DFT results

r2SCAN run on orthorhombic Ag2 S2 Sr1 (Fddd), Na-on-Sr substitution (Na(Sr)), 1 out of 6 finished: substitution energy = 3.5 eV
PBEsol+D3 run on orthorhombic SrSnO3 (Pnma), Lu-on-Sr substitution (Lu(Sr)), 1 out of 8 (remark: doubtful: it includes the strain energy of another functional's geometry) finished: substitution energy = -0.6 eV
HSE06 run on Mg3HgS4 (Pmn21), Ga substituting for Mg (site 2 of 2), 1 in 12 (remark: doubtful: it includes the strain energy of another functional's geometry) finished: substitution energy = 3.0 eV
PBEsol run on monoclinic Ag2 Ge1 Te3 (Cc), Si-on-Ge substitution (Si(Ge)), 1 out of 6 finished: substitution energy = 0.0 eV
r2SCAN run on Ba3CaNi (R-3m), Co substituting for Ni, 1 in 7 finished: substitution energy = 1.3 eV
HSE06 run on tetragonal As1 Cu1 Sr1 (I41md), La-on-Sr substitution (La(Sr)), 1 out of 10 (remark: doubtful: it includes the strain energy of another functional's geometry) finished: substitution energy = -0.4 eV
MACE-MPA-0 (machine-learned potential) run on orthorhombic N8 Ti7 Zr1 (Cmmm), S-on-N substitution (S(N)) (site 1 of 3), 1 out of 16 finished: substitution energy = 2.0 eV
SevenNet-0 (machine-learned potential) run on LaIrSbO6 (P312), N substituting for O, 1 in 18 finished: substitution energy = 3.4 eV
PBEsol run on antiperovskite Ca3SnO (Pm-3m), S substituting for Sn, 1 in 7 finished: substitution energy = 0.4 eV
BEEF-vdW run on hexagonal Al1 B2 (P6/mmm), Zr-on-Al substitution (Zr(Al)), 1 out of 18 (remark: doubtful) finished: substitution energy = -1.7 eV
PET-OMat-S (machine-learned potential) run on tetragonal Al4 Co1 (I4/mmm), Si-on-Al substitution (Si(Al)) (12-fold site), 1 out of 36 finished: substitution energy = 0.3 eV
r2SCAN run on tetragonal B4 Ca2 Co1 Ru3 (P-4m2), Pd-on-Ru substitution (Pd(Ru)) (site 3 of 3), 1 out of 12 finished: substitution energy = -0.2 eV
HSE06 run on SnGe2Si2 (P-1), Pb substituting for Sn, 1 in 6 (remark: doubtful: it includes the strain energy of another functional's geometry) finished: substitution energy = 0.6 eV
PBEsol run on orthorhombic Ag5 Pt7 (Pmm2), Zn-on-Pt substitution (Zn(Pt)) (site 1 of 5), 1 out of 21 finished: substitution energy = -0.8 eV
SevenNet-l3i5 (machine-learned potential) run on trigonal Al1 In1 N3 Sc1 (P3m1), Zn-on-In substitution (Zn(In)) (site 1 of 2), 1 out of 6 finished: substitution energy = 0.6 eV
LDA run on VCoNi3Si7 (Amm2), As substituting for Si (site 3 of 5), 1 in 14 (remark: doubtful: it includes the strain energy of another functional's geometry) finished: substitution energy = 0.9 eV
r²SCAN+D3(BJ) run on tetragonal AgInS2, Rh-on-Ag substitution (Rh(Ag)), 1 out of 8 finished: substitution energy = 1.4 eV
BLYP run on trigonal Bi4 S1 Se1 (P-3m1), Te-on-Se substitution (Te(Se)), 1 out of 6 (remark: doubtful: it includes the strain energy of another functional's geometry) finished: substitution energy = 0.3 eV
SG4 run on orthorhombic Ge3 Mg1 Rh4 Sr2 (C222), Bi-on-Ge substitution (Bi(Ge)) (4-fold site), 1 out of 9 (remark: doubtful: it includes the strain energy of another functional's geometry) finished: substitution energy = 0.6 eV
HSE06 run on orthorhombic Te (P212121), Sb on a lattice site (Sb(Te)) (site 2 of 4), 1 out of 32 (remark: doubtful: it includes the strain energy of another functional's geometry) finished: substitution energy = 0.6 eV
MACE-MPA-0 (machine-learned potential) run on Y2Ni4ZnAs3 (C222), Au substituting for Ni (site 2 of 3), 1 in 12 finished: substitution energy = 0.9 eV
PBEsol run on rhombohedral F6 Ga1 K2 Tl1 (R-3), Se-on-F substitution (Se(F)), 1 out of 18 finished: substitution energy = 4.8 eV
PET-MAD-S 1.6 (machine-learned potential) run on rhombohedral Ag5 Sn1 (R32), Pb-on-Ag substitution (Pb(Ag)) (next to 10 Ag and 2 Sn), 1 out of 20 finished: substitution energy = 0.5 eV
BEEF-vdW run on rhombohedral As2 B4 P1 Sb1 (R3m), C-on-B substitution (C(B)) (next to 4 As), 1 out of 16 finished: substitution energy = 2.7 eV
PBEsol run on orthorhombic Ir2 Si2 Y1 (Cmme), Ta-on-Y substitution (Ta(Y)), 1 out of 6 finished: substitution energy = 3.0 eV
SCAN run on cubic RbCdF3 (Pm-3m), In-on-Cd substitution (In(Cd)), 1 out of 7 (remark: doubtful: it includes the strain energy of another functional's geometry) finished: substitution energy = 0.5 eV
PET-MAD-S 1.6 (machine-learned potential) run on BaPtBi (P-6m2), La substituting for Ba, 1 in 8 finished: substitution energy = -0.2 eV
PBEsol run on monoclinic C5 Ta2 Zr3 (C2/m), Hf-on-Ta substitution (Hf(Ta)), 1 out of 6 finished: substitution energy = -0.5 eV
MS0 run on tetragonal Mg4 Sr1 Y3 (P4/mmm), Ag-on-Mg substitution (Ag(Mg)), 1 out of 16 (remark: doubtful: it includes the strain energy of another functional's geometry) finished: substitution energy = -0.5 eV
PBEsol run on SrSi2-type BaSi2, Zr-on-Ba substitution (Zr(Ba)), 1 out of 8 (remark: doubtful) finished: substitution energy = 1.9 eV
HSE06 run on tetragonal La2 Pt2 Sc1 (P4/mbm), Co-on-Pt substitution (Co(Pt)), 1 out of 12 finished: substitution energy = 3.2 eV
PBEsol run on tetragonal Ga1 Ge4 Rh3 Y2 (P-4m2), Cd-on-Ga substitution (Cd(Ga)), 1 out of 4 finished: substitution energy = 0.5 eV